DFT results

DFT-PBEsol gives the band of the bend of SiH bonded to three Si (2 modes per cell) at the reacting site after the step SiH2Cl2(g) → SiHCl2* + H* (at the two atoms of one dimer (bare Si and bare Si)) on clean 2×1-reconstructed Si(001) surface (supercell cross-section 2.4 nm²) (remark: not checked against measurements; the product may have lower forms) an out-of-plane IR intensity per cell of 0.9 km/mol.
DFT-PBEsol predicts that the band of the bend of OH bonded to Si (the lower in wavenumber of 2 such; 3 modes per cell) at the reacting site after the step O-H* + SiPh(OMe)3 → O-SiPh(OMe)2* + MeOH on α-cristobalite SiO2(101) surface with 4.9 single silanol groups per nm² (supercell cross-section 1.6 nm²) (remark: not checked against measurements; the product may have lower forms) has an out-of-plane IR intensity per cell of 67 km/mol.